DFT results

Compound	Symmetry	Functional	Result
Sr3Lu4O9	R32, rhombohedral	r²SCAN	mean net atomic charge of Sr from Bader analysis 1.59 e; mean net atomic charge of Lu from Bader analysis 2.13 e; mean net atomic charge of O from Bader analysis -1.48 e
Li4TeO5	P-1, triclinic	r²SCAN	mean net atomic charge of Li from Bader analysis 0.90 e; mean net atomic charge of Te from Bader analysis 3.38 e; mean net atomic charge of O from Bader analysis -1.40 e
ScNiRh2	P4/mmm, tetragonal	r²SCAN	mean net atomic charge of Sc from Bader analysis 1.58 e; mean net atomic charge of Ni from Bader analysis -0.17 e; mean net atomic charge of Rh from Bader analysis -0.70 e
V2Rh2Pd	P4/mbm, tetragonal	r²SCAN	mean net atomic charge of V from Bader analysis 1.20 e; mean net atomic charge of Rh from Bader analysis -0.99 e; mean net atomic charge of Pd from Bader analysis -0.42 e
Rb3Pm2SmO6	C2/m	r²SCAN	mean net atomic charge of Rb from Bader analysis 0.80 e; mean net atomic charge of Pm from Bader analysis 2.11 e; mean net atomic charge of Sm from Bader analysis 2.11 e; mean net atomic charge of O from Bader analysis -1.46 e
NdCuOSe	P4/nmm	r²SCAN	mean net atomic charge of Nd from Bader analysis 2.10 e; mean net atomic charge of Cu from Bader analysis 0.35 e; mean net atomic charge of O from Bader analysis -1.38 e; mean net atomic charge of Se from Bader analysis -1.06 e
YTi4Co5	P4/mmm	r²SCAN	mean net atomic charge of Y from Bader analysis 1.35 e; mean net atomic charge of Ti from Bader analysis 1.32 e; mean net atomic charge of Co from Bader analysis -1.33 e
La2NiRh3Sb4	P-4m2, tetragonal	r²SCAN	mean net atomic charge of La from Bader analysis 1.59 e; mean net atomic charge of Ni from Bader analysis -0.27 e; mean net atomic charge of Rh from Bader analysis -0.90 e; mean net atomic charge of Sb from Bader analysis -0.05 e
Na2PbUS4	P2/m	r²SCAN	mean net atomic charge of Na from Bader analysis 0.87 e; mean net atomic charge of Pb from Bader analysis 1.06 e; mean net atomic charge of U from Bader analysis 2.11 e; mean net atomic charge of S from Bader analysis -1.23 e
Mg3Fe3(AsO4)4	P21/c	r²SCAN+U	mean net atomic charge of Mg from Bader analysis 1.78 e; mean net atomic charge of Fe from Bader analysis 1.49 e; mean net atomic charge of As from Bader analysis 2.84 e; mean net atomic charge of O from Bader analysis -1.32 e
Ra2Cu2NpS5	C2/m, monoclinic	r²SCAN	mean net atomic charge of Ra from Bader analysis 1.52 e; mean net atomic charge of Cu from Bader analysis 0.47 e; mean net atomic charge of Np from Bader analysis 1.97 e; mean net atomic charge of S from Bader analysis -1.19 e
Rb3Pr3P4S16	P-1, triclinic	r²SCAN+rVV10	mean net atomic charge of Rb from Bader analysis 0.86 e; mean net atomic charge of Pr from Bader analysis 1.98 e; mean net atomic charge of P from Bader analysis 1.62 e; mean net atomic charge of S from Bader analysis -0.94 e
LaMg2InGa	I4mm, tetragonal	r²SCAN	mean net atomic charge of La from Bader analysis 1.41 e; mean net atomic charge of Mg from Bader analysis 1.39 e; mean net atomic charge of In from Bader analysis -2.01 e; mean net atomic charge of Ga from Bader analysis -2.18 e
CuBeGaSe3	Cm	r²SCAN	mean net atomic charge of Cu from Bader analysis 0.41 e; mean net atomic charge of Be from Bader analysis 1.63 e; mean net atomic charge of Ga from Bader analysis 1.07 e; mean net atomic charge of Se from Bader analysis -1.04 e
Ti5MoRh4	P4/mmm, tetragonal	r²SCAN	mean net atomic charge of Ti from Bader analysis 1.38 e; mean net atomic charge of Mo from Bader analysis -1.10 e; mean net atomic charge of Rh from Bader analysis -1.45 e
MnCu3	Pm-3m, cubic	r²SCAN	mean net atomic charge of Mn from Bader analysis 0.69 e; mean net atomic charge of Cu from Bader analysis -0.23 e